FeRbCsF<sub>6</sub> (#119) by r2SCAN+U → per-atom electron population of the occupied Cs(5p) states 6.0, normalized first moment of the occupied Cs 5p projected density of states about the VBM -5.03 eV, per-atom electron population of the occupied Rb(4p) states 6.0, normalized first moment of the occupied Rb 4p projected density of states about the VBM -8.03 eV, per-atom electron population of the occupied Fe(3d) states 5.4, normalized first moment of the occupied Fe 3d projected density of states about the VBM -5.91 eV
AlCu<sub>2</sub>Ac<sub>3</sub>O<sub>9</sub> (#164) by DFT (r2SCAN) → per-atom electron population of the occupied Ac(5f) states 0.4, normalized first moment of the occupied Ac 5f projected density of states about the VBM -2.39 eV, per-atom electron population of the occupied O(2p) states 4.9, normalized first moment of the occupied O 2p projected density of states about the VBM -2.27 eV
V<sub>2</sub>ZnS<sub>4</sub> (#46) by DFT (r2SCAN) → per-atom electron population of the occupied Zn(3d) states 10, normalized first moment of the occupied Zn 3d projected density of states about the VBM -7.08 eV, per-atom electron population of the occupied V(3d) states 3.6, normalized first moment of the occupied V 3d projected density of states about the VBM -1.92 eV, per-atom electron population of the occupied S(3p) states 4.8, normalized first moment of the occupied S 3p projected density of states about the VBM -3.39 eV
Ca<sub>3</sub>Si (#62) by DFT (r2SCAN) → per-atom electron population of the occupied Si(3p) states 4.4, centre of gravity of the occupied Si 3p states with respect to the Fermi energy -1.66 eV
Pd3Sn2P (Cmc21) by DFT (r2SCAN) → per-atom electron population of the occupied P(3p) states 3.5, centre of gravity of the occupied P 3p states with respect to the Fermi energy -4.54 eV
Sr<sub>2</sub>NpO<sub>6</sub>H (#1) by DFT (r2SCAN) → per-atom electron population of the occupied Np(6d) states 1.7, normalized first moment of the occupied Np 6d projected density of states about the VBM -3.15 eV, per-atom electron population of the occupied Np(5f) states 3.5, normalized first moment of the occupied Np 5f projected density of states about the VBM -1.89 eV, per-atom electron population of the occupied O(2p) states 4.7, normalized first moment of the occupied O 2p projected density of states about the VBM -1.99 eV
Sn<sub>3</sub>Ni<sub>2</sub>Y (#139) by DFT (r2SCAN) → per-atom electron population of the occupied Sn(5p) states 2.9, centre of gravity of the occupied Sn 5p states with respect to the Fermi energy -3.24 eV
MgNiTiO<sub>9</sub>P<sub>2</sub> (#62) by r2SCAN+U → per-atom electron population of the occupied Ni(3d) states 8.2, normalized first moment of the occupied Ni 3d projected density of states about the VBM -2.16 eV, per-atom electron population of the occupied Ti(3d) states 1.9, normalized first moment of the occupied Ti 3d projected density of states about the VBM -3.63 eV, per-atom electron population of the occupied P(3p) states 1.0, normalized first moment of the occupied P 3p projected density of states about the VBM -5.50 eV
SrZrB<sub>2</sub>O<sub>6</sub> (#148) by DFT (r2SCAN) → per-atom electron population of the occupied Zr(4d) states 1.7, normalized first moment of the occupied Zr 4d projected density of states about the VBM -3.43 eV, per-atom electron population of the occupied B(2p) states 1.0, normalized first moment of the occupied B 2p projected density of states about the VBM -4.14 eV, per-atom electron population of the occupied O(2p) states 5.0, normalized first moment of the occupied O 2p projected density of states about the VBM -2.44 eV
RaUO4 (Pbcm) by DFT (r2SCAN) → per-atom electron population of the occupied U(6d) states 1.7, normalized first moment of the occupied U 6d projected density of states about the VBM -2.93 eV, per-atom electron population of the occupied U(5f) states 2.5, normalized first moment of the occupied U 5f projected density of states about the VBM -1.63 eV, per-atom electron population of the occupied O(2p) states 4.7, normalized first moment of the occupied O 2p projected density of states about the VBM -1.89 eV
Pu<sub>7</sub>PBr<sub>12</sub> (#148) by r2SCAN+U → per-atom electron population of the occupied Pu(6d) states 1.6, per-atom electron population of the occupied Pu(5f) states 5.6, centre of gravity of the occupied Pu 5f states with respect to the Fermi energy -1.18 eV, per-atom electron population of the occupied P(3p) states 3.6, centre of gravity of the occupied P 3p states with respect to the Fermi energy -3.03 eV, per-atom electron population of the occupied Br(4p) states 5.2
Ti6NiCu (I4/mmm) by DFT (r2SCAN) → per-atom electron population of the occupied Ti(3d) states 3.0, centre of gravity of the occupied Ti 3d states with respect to the Fermi energy -1.32 eV, per-atom electron population of the occupied Ni(3d) states 8.8, centre of gravity of the occupied Ni 3d states with respect to the Fermi energy -2.43 eV, per-atom electron population of the occupied Cu(3d) states 9.6, centre of gravity of the occupied Cu 3d states with respect to the Fermi energy -3.72 eV
RhY<sub>4</sub>Te<sub>2</sub>S (#10) by r2SCAN+rVV10 → per-atom electron population of the occupied Te(5p) states 4.6, centre of gravity of the occupied Te 5p states with respect to the Fermi energy -3.83 eV, per-atom electron population of the occupied S(3p) states 4.7, centre of gravity of the occupied S 3p states with respect to the Fermi energy -5.11 eV
BaSr2LaIn4 (R-3m) by DFT (r2SCAN) → per-atom electron population of the occupied In(5s) states 1.5, centre of gravity of the occupied In 5s states with respect to the Fermi energy -5.21 eV, per-atom electron population of the occupied In(5p) states 2.5, centre of gravity of the occupied In 5p states with respect to the Fermi energy -1.27 eV
C18H9BF10N2 (P-1) by r2SCAN+rVV10 → per-atom electron population of the occupied N(2p) states 3.8, normalized first moment of the occupied N 2p projected density of states about the VBM -6.11 eV, per-atom electron population of the occupied F(2p) states 5.2, normalized first moment of the occupied F 2p projected density of states about the VBM -6.61 eV
LaY2Ni (Cmcm) by DFT (r2SCAN) → per-atom electron population of the occupied La(5d) states 2.5, centre of gravity of the occupied La 5d states with respect to the Fermi energy -1.32 eV, per-atom electron population of the occupied La(4f) states 0.1, centre of gravity of the occupied La 4f states with respect to the Fermi energy -1.11 eV, per-atom electron population of the occupied Y(4d) states 2.0, centre of gravity of the occupied Y 4d states with respect to the Fermi energy -1.30 eV